DFT results

- Al1 Sb2 Ti5 (I4/mcm): HISS computed band-gap energy 0.00 eV
- lanthanum dibromide (R3m), free-standing 2D crystal, layer count 1: vdW-DF-C09 computed band-gap energy 0.00 eV
- RbCl3 (P-1), (100) surface, 22.0 Å film: DFT (LDA) computed band-gap energy 2.17 eV
- Ca1 Sn1 Sr1, (110)-cut slab, around 11 angstroms thick, outermost calcium swapped out for lead: DFT-HSE06 computed band-gap energy 0.18 eV
- K4 Pd2 Se1 Te3 (Cm): DFT-HSE06 computed band-gap energy 1.66 eV
- Sc2ZrTi3Nb2C8 (C2/m): DFT-HSE06 computed band-gap energy 0.00 eV
- HfFe4Ge2 (P42/mnm), (100) surface, 10.4 Å film: DFT-HSE06 computed band-gap energy 0.00 eV
- Mo1 Ta4 (I4/mmm), (101) surface plane, 9.5-Å-thick slab: HSEsol computed band-gap energy 0.00 eV
- K4TlInCl6 (C2/m): N12-SX computed band-gap energy 4.38 eV
- Ge1 S2 Sc3 (P3̄m1), (112̄0) surface plane, 7.4-Å-thick slab: HSE12+SOC computed band-gap energy 0.00 eV
- Ca3N2 (R-3c), (10-10) surface, 3.5 Å film: DFT (LDA) computed band-gap energy 0.72 eV; vs expt.: bulk Ca3N2 (α, anti-bixbyite, Ia-3): band gap 1.55 eV
- Ca1 Ga2 Ge1 Pd1 (I4mm), (100) surface plane, 8.2-Å-thick slab: vdW-DF3-opt1 computed band-gap energy 0.00 eV
- Pd4 Pt1 Ta2 (C2/m): HSEsol+SOC computed band-gap energy 0.00 eV
- CrClBr2 (C2/m): DFT (LDA) computed band-gap energy 1.11 eV
- Ni1 O6 Ru1 Sr1 (P312), (112̄0) surface plane, 7.5-Å-thick slab: PBEsol+DMFT computed band-gap energy 0.00 eV
- HfTi4N5 (Immm), (010) surface, 4.3 Å film: DFT-PBEsol computed band-gap energy 0.00 eV
- Ga2 Mg1 Y2 (P4/mbm), (100) surface plane, 3.7-Å-thick slab: HISS+SOC computed band-gap energy 0.00 eV
- Br1 Rh1 Te1 (C2/m), free-standing 2D crystal, layer count 1: TASK computed band-gap energy 1.52 eV
- ZrCoPt2 (I4/mmm), (100) surface, 3.9 Å film: DFT-HSE06 computed band-gap energy 0.00 eV
- TiPt2 (Immm), (010) surface, 11.3 Å film: DFT-HSE06 computed band-gap energy 0.00 eV
- MoPt2Ag (P4/mmm), (110) surface, 3.9 Å film: HISS+SOC computed band-gap energy 0.00 eV
- ZrFeSb (P63mc), (11-20) surface, 8.6 Å film: DFT-HSE06 computed band-gap energy 0.00 eV
- Bi2 Hg1 (P3̄m1), (101̄0) surface plane, 15.6-Å-thick slab: rVV10 computed band-gap energy 0.00 eV
- Co2 La4 Mg3 (P2/m), (110) surface plane, 9.9-Å-thick slab: DFT-HSE06 computed band-gap energy 0.00 eV